{"formula": "Cd3Pt4In", "sg": "I4/mmm", "xc": "optB88-vdW", "density of states within about 0.2 eV of the Fermi energy [states/eV per atom]": 0.263}
{"formula": "SrAuSi", "sg": "P6_3/mmc, #194", "xc": "PBEsol", "density of states within about 0.2 eV of the Fermi energy [states/eV per atom]": 0.686, "Hill shear modulus [GPa]": 32.96, "E_Hill [GPa]": 85.31, "elastic tensor component C11 [GPa]": 141.1, "elastic tensor component C12 [GPa]": 72.37, "elastic tensor component C13 [GPa]": 37.38}
{"formula": "C3GeSi6", "sg": "R3m, #160", "xc": "HISS", "density of states within about 0.2 eV of the Fermi energy [states/eV per atom]": 0.105}
{"formula": "MnIr5", "sg": "Cmmm, #65", "xc": "LDA", "density of states within about 0.2 eV of the Fermi energy [states/eV per atom]": 0.894, "spin polarization near EF [%]": 18.57, "max. atomic spin moment ms [μ_B]": 2.246}
{"formula": "Cr5Pb", "sg": "Cmmm, #65", "xc": "PBEsol+SOC", "remark": "doubtful", "density of states within about 0.2 eV of the Fermi energy [states/eV per atom]": 0.642, "max. atomic spin moment ms [μ_B]": 1.567, "magnitude of the largest atomic orbital magnetic moment [μ_B]": 0.025}
{"formula": "CoNi5", "sg": "Cmmm", "xc": "r²SCAN+rVV10", "density of states within about 0.2 eV of the Fermi energy [states/eV per atom]": 1.024, "spin polarization near EF [%]": -72.47, "max. atomic spin moment ms [μ_B]": 1.983}
{"formula": "ZnSn", "sg": "Pm-3m", "xc": "r2SCAN", "density of states within about 0.2 eV of the Fermi energy [states/eV per atom]": 0.430, "average band velocity magnitude at EF [10⁵ m/s]": 14.23, "intraband plasma frequency ωp (isotropic average) [eV]": 11.65, "direction-averaged resistivity scaling figure of merit (ρ0λ) [10⁻¹⁶ Ω m²]": 5.908}
{"formula": "β-molybdenum monoboride", "sg": "Cmcm, #63", "xc": "LDA", "density of states within about 0.2 eV of the Fermi energy [states/eV per atom]": 0.440, "average band velocity magnitude at EF [10⁵ m/s]": 6.003}
{"formula": "β-tin", "case": "[100] axis strained uniaxially by -3.6%", "xc": "r2SCAN", "density of states within about 0.2 eV of the Fermi energy [states/eV per atom]": 0.438, "average band velocity magnitude at EF [10⁵ m/s]": 13.44, "intraband plasma frequency ωp (isotropic average) [eV]": 9.153, "direction-averaged resistivity scaling figure of merit (ρ0λ) [10⁻¹⁶ Ω m²]": 8.580, "uniaxial tensile stress (negative in compression) [GPa]": -1.108}
{"formula": "BaIr2Ni", "sg": "R3m, #160", "xc": "OFR2", "density of states within about 0.2 eV of the Fermi energy [states/eV per atom]": 1.029, "average band velocity magnitude at EF [10⁵ m/s]": 1.097}
{"formula": "TaWNb4", "sg": "Cmmm", "xc": "AM05", "density of states within about 0.2 eV of the Fermi energy [states/eV per atom]": 1.156}
{"formula": "Y3AlO", "sg": "Pm-3m, #221", "xc": "LDA (VWN)", "density of states within about 0.2 eV of the Fermi energy [states/eV per atom]": 0.581}
{"formula": "ZrHfSe2Te2", "sg": "P2/m, #10", "case": "lattice fixed to that of ZrTiSe2Te2", "xc": "HSE12", "density of states within about 0.2 eV of the Fermi energy [states/eV per atom]": 0.062}
{"formula": "ordered Mo0.5W1.5Ta", "sg": "Amm2, #38", "xc": "HSE06", "density of states within about 0.2 eV of the Fermi energy [states/eV per atom]": 0.379}
{"formula": "Sr2CdSn3", "sg": "Cm", "xc": "PBEsol", "density of states within about 0.2 eV of the Fermi energy [states/eV per atom]": 0.401, "Hill shear modulus [GPa]": 16.38, "E_Hill [GPa]": 43.30, "intraband plasma frequency ωp (isotropic average) [eV]": 2.645, "direction-averaged resistivity scaling figure of merit (ρ0λ) [10⁻¹⁶ Ω m²]": 34.94, "Hill-averaged Poisson ratio": 0.321}
{"formula": "RuLiZn2", "sg": "P4/mmm, #123", "xc": "LDA", "density of states within about 0.2 eV of the Fermi energy [states/eV per atom]": 0.408}
{"formula": "La3CoSn", "sg": "Pm-3m, #221", "case": "+0.8% equibiaxial strain in (111)", "xc": "HISS+SOC", "density of states within about 0.2 eV of the Fermi energy [states/eV per atom]": 0.576, "strain energy [meV per atom]": 1.288, "average in-plane stress (tensile positive) [GPa]": 0.887}
{"formula": "ZrTaAlC", "sg": "P6_3mc, #186", "xc": "PBEsol", "density of states within about 0.2 eV of the Fermi energy [states/eV per atom]": 0.324, "Hill shear modulus [GPa]": 115.6, "E_Hill [GPa]": 282.1, "elastic tensor component C11 [GPa]": 323.1, "elastic tensor component C12 [GPa]": 88.37, "elastic tensor component C13 [GPa]": 103.4}
{"formula": "Sc4PAs3", "sg": "Cmmm", "case": "+3% uniaxial strain along [010]", "xc": "r²SCAN+SOC", "density of states within about 0.2 eV of the Fermi energy [states/eV per atom]": 0.102, "strain energy [meV per atom]": 9.789, "uniaxial tensile stress (negative in compression) [GPa]": 4.973}
{"formula": "Ge2S2SeTe", "sg": "P3m1, #156", "xc": "optB88-vdW", "density of states within about 0.2 eV of the Fermi energy [states/eV per atom]": 0.404, "Hill shear modulus [GPa]": 13.59, "E_Hill [GPa]": 36.41, "elastic tensor component C11 [GPa]": 90.90, "elastic tensor component C12 [GPa]": 54.41, "elastic tensor component C13 [GPa]": 15.24}
{"formula": "ScHfMo4", "sg": "F-43m, #216", "case": "at 10 gigapascals", "xc": "r2SCAN", "density of states within about 0.2 eV of the Fermi energy [states/eV per atom]": 0.679}
{"formula": "Sn3S2Se2Te2", "sg": "P3m1, #156", "xc": "vdW-DF3-opt1", "density of states within about 0.2 eV of the Fermi energy [states/eV per atom]": 0.331}
{"formula": "Y3Au2Ge", "sg": "P4/mmm, #123", "xc": "r2SCAN", "density of states within about 0.2 eV of the Fermi energy [states/eV per atom]": 0.590, "intraband plasma frequency ωp (isotropic average) [eV]": 4.432, "intraband plasma frequency ωp (E ∥ ab) [eV]": 4.753, "intraband plasma frequency ωp (E ∥ c) [eV]": 3.707, "direction-averaged resistivity scaling figure of merit (ρ0λ) [10⁻¹⁶ Ω m²]": 15.29, "basal-plane ρλ [10⁻¹⁶ Ω m²]": 12.99}
{"formula": "Ru7Pt", "sg": "Fmm2, #42", "xc": "r2SCAN", "density of states within about 0.2 eV of the Fermi energy [states/eV per atom]": 0.842}
{"formula": "Ti2Co2Cu", "sg": "Immm, #71", "case": "lattice fixed to that of Ti2Co2Al", "xc": "HSE06", "density of states within about 0.2 eV of the Fermi energy [states/eV per atom]": 0.693}
{"formula": "NiAs-type aluminum arsenide", "sg": "P6_3/mmc, #194", "case": "+2.4% equibiaxial strain in (0001)", "xc": "r²SCAN-L", "density of states within about 0.2 eV of the Fermi energy [states/eV per atom]": 0.144, "strain energy [meV per atom]": 10.55, "average in-plane stress (tensile positive) [GPa]": 4.151}
{"formula": "Al4BAs3Bi2", "sg": "R3m, #160", "xc": "HSE06", "density of states within about 0.2 eV of the Fermi energy [states/eV per atom]": 0.053}
{"formula": "In3TeSeS", "sg": "P3m1, #156", "xc": "HSE06", "remark": "doubtful", "density of states within about 0.2 eV of the Fermi energy [states/eV per atom]": 0.402}
{"formula": "CaIrCu", "sg": "Imma, #74", "xc": "vdW-DF-cx", "density of states within about 0.2 eV of the Fermi energy [states/eV per atom]": 0.777}
{"formula": "Fe2Pt3", "sg": "I4/mmm, #139", "xc": "AM05", "density of states within about 0.2 eV of the Fermi energy [states/eV per atom]": 0.723, "spin polarization near EF [%]": -36.09, "max. atomic spin moment ms [μ_B]": 2.963}
{"formula": "ZrTiMoLi", "sg": "F-43m, #216", "xc": "PBEsol", "density of states within about 0.2 eV of the Fermi energy [states/eV per atom]": 0.721, "average band velocity magnitude at EF [10⁵ m/s]": 3.828, "Hill shear modulus [GPa]": 39.13, "E_Hill [GPa]": 105.8, "elastic tensor component C11 [GPa]": 175.0, "elastic tensor component C12 [GPa]": 90.50}
{"formula": "Nb4AlSiC2", "sg": "P-6m2, #187", "xc": "HSE06", "density of states within about 0.2 eV of the Fermi energy [states/eV per atom]": 0.258}